Simulation summary

According to HSE06+D3, C₄Br₄S₃ [P1̄] (under biaxial strain of +0.75% in the (010) plane) has a maximum distance from Br to its first-shell neighbors of 2.206 angstrom.
According to DFT (r2SCAN), CsUO₃Br [P2₁/m] (+1% strain applied along the [010] axis) has a maximum distance from Br to its first-shell neighbors of 3.139 angstrom and a ⟨ε⊥⟩ of -0.263 %.